{"formula": "CuAu-ordered GaAlAs2", "sg": "P-4m2", "case": "Co on Al's site, an ordered alloy", "xc": "r2SCAN", "remark": "this charge state isn't settled", "cobalt Bader net charge at a total defect charge of 0 [e]": 0.50}
{"formula": "CoCl2(10-14)", "case": "top Co atom (originally bonded to 5 Cl) carrying 1 THF, 1.49 nm² cell", "xc": "r2SCAN+rVV10", "net Bader charge on the Co atom [e]": 1.27, "total ligand charge by Bader partitioning [e]": 0.08, "displacement of the Co atom toward the vacuum [angstrom]": 0.30, "shortest surface bond of the Co atom [angstrom]": 2.40, "number of remaining Co–surface bonds": 5}
{"formula": "ordered Ga0.125Al0.875N", "sg": "Cm", "case": "Co-on-Ga substitution, ordered alloy", "xc": "r2SCAN", "cobalt Bader net charge at a total defect charge of +2 [e]": 1.32, "cobalt Bader net charge at a total defect charge of 0 [e]": 1.34, "cobalt Bader net charge at a total defect charge of -1 [e]": 1.07}
{"formula": "YAl3N4", "sg": "Cm", "case": "Co-on-Al substitution, chemically ordered alloy, 2a site, 4 N neighbors, mean bond length 1.96 Å", "xc": "r2SCAN", "cobalt Bader net charge at a total defect charge of +2 [e]": 1.32, "cobalt Bader net charge at a total defect charge of +1 [e]": 1.31, "cobalt Bader net charge at a total defect charge of 0 [e]": 1.23, "cobalt Bader net charge at a total defect charge of -1 [e]": 1.02, "cobalt Bader net charge at a total defect charge of -2 [e]": 0.55}